r²SCAN gives gamma-zinc orthophosphate a net magnetic moment μ of 0.00 μB/atom.

rev-vdW-DF2 gives 4Hb-tantalum disulfide a net magnetic moment μ of 0.00 μB/atom.

r²SCAN predicts that orthorhombic PdSiTi (No. 62) has a net magnetic moment μ of 0.00 μB/atom.

optB86b-vdW predicts that cubic InCl (indium(I) chloride) (No. 225) has a net magnetic moment μ of 0.00 μB/atom.

r²SCAN gives tetragonal GeK$_2$Se$_4$Zn (No. 121) a net magnetic moment μ of 0.00 μB/atom.

r²SCAN gives orthorhombic In$_3$O$_6$Si (No. 36) a net magnetic moment μ of 0.00 μB/atom.

GGA-PBEsol gives rock-salt yttrium monoxide a net magnetic moment μ of 0.00 μB/atom.

r²SCAN gives hexagonal BaHg$_5$ (No. 191) a net magnetic moment μ of 0.00 μB/atom.

r²SCAN predicts that tetragonal AlMoP (No. 129) has a net magnetic moment μ of 0.00 μB/atom.

r²SCAN gives tetragonal MgN$_4$Sc$_4$ (No. 139) a net magnetic moment μ of 0.00 μB/atom.

r2SCAN+U gives triclinic Cu$_8$O$_{23}$Sr$_{16}$ (No. 2) a net magnetic moment μ of 0.00 μB/atom.

r²SCAN gives rhombohedral C$_2$MoTi (No. 166) a net magnetic moment μ of 0.00 μB/atom.

r²SCAN predicts that monoclinic Co$_3$LiNi$_4$Si$_{14}$ (No. 12) has a net magnetic moment μ of 0.00 μB/atom.

r²SCAN gives orthorhombic LiMgN$_{12}$Sc$_6$Zr$_4$ (No. 42) a net magnetic moment μ of 0.00 μB/atom.

r²SCAN gives cubic Al$_3$In$_2$Nd$_3$O$_{12}$ (No. 230) (remark: 4f moments left out) a net magnetic moment μ of 0.00 μB/atom.

r²SCAN gives tetragonal Al$_2$Zr$_3$ (No. 136) (remark: the magnetic order is undecided) a net magnetic moment μ of 0.05 μB/atom.

rev-vdW-DF2 predicts that orthorhombic SrO$_2$ (strontium peroxide) (No. 64) has a net magnetic moment μ of 0.00 μB/atom.

r²SCAN predicts that orthorhombic IrReRu$_2$Si$_6$ (No. 60) has a net magnetic moment μ of 0.00 μB/atom.

r2SCAN+rVV10 predicts that monoclinic Br$_8$HfZr (No. 3) has a net magnetic moment μ of 0.00 μB/atom.

GGA-PBEsol gives tetragonal H$_2$InMg$_2$ (No. 139) a net magnetic moment μ of 0.00 μB/atom.

GGA-PBEsol gives TaNi2B2 (I4/mmm) a net magnetic moment μ of 0.00 μB/atom.

r2SCAN+rVV10 gives orthorhombic K$_2$N$_4$O$_3$ (No. 29) a net magnetic moment μ of 0.00 μB/atom.

r2SCANh gives orthorhombic Ge$_5$Si (No. 55) a net magnetic moment μ of 0.00 μB/atom.

r²SCAN gives KGaAs4 (Pnma) a net magnetic moment μ of 0.00 μB/atom.

r²SCAN gives tetragonal Be$_6$O$_8$Ru (No. 111) a net magnetic moment μ of 0.00 μB/atom.

r²SCAN predicts that trigonal BMoSe (No. 164) has a net magnetic moment μ of 0.00 μB/atom.

r²SCAN predicts that tetragonal CuNbTi (No. 129) has a net magnetic moment μ of 0.00 μB/atom.

r²SCAN predicts that trigonal Be$_3$GeMgN$_4$ (No. 156) has a net magnetic moment μ of 0.00 μB/atom.

r2SCAN+rVV10 gives orthorhombic GeS$_2$Te (No. 57) a net magnetic moment μ of 0.00 μB/atom.

r2SCAN+U predicts that AlCrMgO$_4$ spinel (No. 74) has a net magnetic moment μ of 0.00 μB/atom.

r2SCAN+rVV10 gives cubic (SF$_3$)(BF$_4$) (trifluorosulfonium tetrafluoroborate) (No. 195) a net magnetic moment μ of 0.00 μB/atom.

r2SCAN+rVV10 gives PbAl6P6Se2S24 (P1) a net magnetic moment μ of 0.00 μB/atom.